Simulation summary

Q: What does r2SCAN give for SmRhZn (space group #62)?
A: The ρ is 9.12 g/cm^3, the energy relative to the most stable decomposition products is -28 meV atom⁻¹ and the electronic density of states at the Fermi level N(EF) is 0.47 per eV per atom.

Q: What does r2SCAN give for GdPtAl2 (space group #63)?
A: The ρ is 8.68 g/cm^3, the cohesive energy is 5.25 eV per atom and the electronic density of states at the Fermi level N(EF) is 0.39 per eV per atom.

Q: What does r2SCAN+rVV10 give for Cs2CoGaO4 (space group #1)?
A: The ρ is 5.42 g/cm^3, the energy relative to the most stable decomposition products is 23 meV atom⁻¹ and the cohesive energy is 4.37 eV per atom.

Q: What does r2SCAN give for Ta6SiC2 (space group I4/mcm)?
A: The ρ is 14.22 g/cm^3, the cohesive energy is 7.82 eV per atom and the electronic density of states at the Fermi level N(EF) is 0.304 per eV per atom.

Task: estimate the r2SCAN result for KAg6F3 (space group #166).
Answer: ρ 6.87 g/cm^3, energy relative to the most stable decomposition products 50 meV atom⁻¹, cohesive energy 3.12 eV per atom and electronic density of states at the Fermi level N(EF) 0.14 per eV per atom

Q: What does r2SCAN give for Ta4RuC3 (space group #156)?
A: The ρ is 14.35 g/cm^3, the cohesive energy is 8.19 eV per atom and the electronic density of states at the Fermi level N(EF) is 0.353 per eV per atom.

Task: estimate the r2SCAN result for MnSbO2Cl (space group #14).
Answer: ρ 4.66 g/cm^3, energy relative to the most stable decomposition products 18 meV atom⁻¹ and cohesive energy 4.14 eV per atom

Task: estimate the r2SCAN+rVV10 result for Rb2Pd3Se4 (space group Fmmm).
Answer: ρ 5.65 g/cm^3, energy relative to the most stable decomposition products -57 meV atom⁻¹ and cohesive energy 3.68 eV per atom

Task: estimate the r2SCAN+rVV10 result for LuAuTe2 (space group #12).
Answer: ρ 7.48 g/cm^3 and cohesive energy 4.15 eV per atom

Task: estimate the r2SCAN+U result for NiVCl6 (space group #146).
Answer: ρ 2.80 g/cm^3 and energy relative to the most stable decomposition products 18 meV atom⁻¹

Task: estimate the r2SCAN result for YNi2Ga2 (space group #139).
Answer: ρ 7.12 g/cm^3, energy relative to the most stable decomposition products 39 meV atom⁻¹, cohesive energy 4.41 eV per atom and electronic density of states at the Fermi level N(EF) 0.55 per eV per atom

Q: What does r2SCAN give for ReCoBe4 (space group #216)?
A: The ρ is 8.52 g/cm^3, the energy relative to the most stable decomposition products is 127 meV atom⁻¹, the cohesive energy is 4.76 eV per atom and the electronic density of states at the Fermi level N(EF) is 0.42 per eV per atom.

Q: What does r2SCAN give for Nb3In (space group #123)?
A: The ρ is 8.67 g/cm^3, the cohesive energy is 5.51 eV per atom and the electronic density of states at the Fermi level N(EF) is 0.542 per eV per atom.

Q: What does r2SCAN give for NbRh (space group #10)?
A: The ρ is 10.37 g/cm^3, the energy relative to the most stable decomposition products is 18 meV atom⁻¹, the cohesive energy is 6.37 eV per atom and the electronic density of states at the Fermi level N(EF) is 0.97 per eV per atom.

Q: What does PBE give for CsNa2BO3 (space group Pmmn)?
A: The ρ is 3.76 g/cm^3, the energy relative to the most stable decomposition products is -8 meV atom⁻¹ and the cohesive energy is 4.57 eV per atom.

Q: What does r2SCAN+D4 give for Ag3SI (space group R3)?
A: The ρ is 6.92 g/cm^3 and the energy relative to the most stable decomposition products is 24 meV atom⁻¹.
Experiment gives Ag3SI (β, Pm-3m) a density of 6.86 g/cm³ (single crystal, measured density).

Q: What does r2SCAN+U give for FeThI5Br (space group P-1)?
A: The ρ is 4.42 g/cm^3 and the energy relative to the most stable decomposition products is 46 meV atom⁻¹.

Task: estimate the r2SCAN result for Cr5O8 (space group #12).
Answer: ρ 5.09 g/cm^3, energy relative to the most stable decomposition products 57 meV atom⁻¹, cohesive energy 5.41 eV per atom and electronic density of states at the Fermi level N(EF) 0.07 per eV per atom

Q: What does PBE give for Ca2MnTaO6 (space group #14)?
A: The ρ is 5.76 g/cm^3, the energy relative to the most stable decomposition products is 16 meV atom⁻¹, the cohesive energy is 6.16 eV per atom and the electronic density of states at the Fermi level N(EF) is 0.14 per eV per atom.
In experiments on CaMn0.5Ta0.5O3 (alloy, orthorhombic perovskite, Pnma), the density is 5.811 g/cm³ (X-ray density).

Task: estimate the PBE result for UB8 (space group R-3m).
Answer: ρ 7.52 g/cm^3, energy relative to the most stable decomposition products 282 meV atom⁻¹, cohesive energy 6.31 eV per atom and electronic density of states at the Fermi level N(EF) 0.66 per eV per atom

Q: What does r2SCAN give for Fe2Co2Ge (space group R-3m)?
A: The ρ is 8.63 g/cm^3, the energy relative to the most stable decomposition products is 54 meV atom⁻¹, the cohesive energy is 4.66 eV per atom and the electronic density of states at the Fermi level N(EF) is 0.44 per eV per atom.

Task: estimate the r2SCAN+rVV10 result for Na2CdSe2 (space group #11).
Answer: ρ 4.17 g/cm^3, energy relative to the most stable decomposition products 15 meV atom⁻¹ and cohesive energy 2.86 eV per atom

Q: What does r2SCAN give for LiNb3O6 (space group Immm)?
A: The ρ is 5.43 g/cm^3, the energy relative to the most stable decomposition products is 19 meV atom⁻¹, the cohesive energy is 6.49 eV per atom and the electronic density of states at the Fermi level N(EF) is 0.07 per eV per atom.

Q: What does r2SCAN+rVV10 give for Lu2SnTe4 (space group C2/c)?
A: The ρ is 6.98 g/cm^3, the energy relative to the most stable decomposition products is 32 meV atom⁻¹ and the cohesive energy is 4.39 eV per atom.

Q: What does r2SCAN give for NaPt3H4 (space group #223)?
A: The ρ is 13.27 g/cm^3, the energy relative to the most stable decomposition products is 193 meV atom⁻¹, the cohesive energy is 3.48 eV per atom and the electronic density of states at the Fermi level N(EF) is 0.19 per eV per atom.

Task: estimate the r2SCAN result for LaRhP (space group #109).
Answer: ρ 7.35 g/cm^3 and electronic density of states at the Fermi level N(EF) 0.53 per eV per atom

Q: What does r2SCAN give for Ba2YCo3O8 (space group P4/mmm)?
A: The ρ is 6.33 g/cm^3.

Task: estimate the r2SCAN result for GdRh2GeSi (space group #123).
Answer: ρ 9.06 g/cm^3, energy relative to the most stable decomposition products -2 meV atom⁻¹, cohesive energy 5.75 eV per atom and electronic density of states at the Fermi level N(EF) 0.29 per eV per atom

Q: What does r2SCAN give for Y3Au3Bi4 (space group #220)?
A: The ρ is 10.87 g/cm^3, the energy relative to the most stable decomposition products is 1 meV atom⁻¹ and the cohesive energy is 3.93 eV per atom.

Q: What does r2SCAN give for Y2ZnS4 (space group #227)?
A: The ρ is 3.73 g/cm^3 and the cohesive energy is 5.02 eV per atom.

Task: estimate the r2SCAN+U+rVV10 result for CaFe3O5 (space group #63).
Answer: ρ 5.00 g/cm^3 and energy relative to the most stable decomposition products -14 meV atom⁻¹

Task: estimate the rev-vdW-DF2 result for MoTe3 (space group Cmcm).
Answer: ρ 7.85 g/cm^3, energy relative to the most stable decomposition products 77 meV atom⁻¹ and electronic density of states at the Fermi level N(EF) 0.40 per eV per atom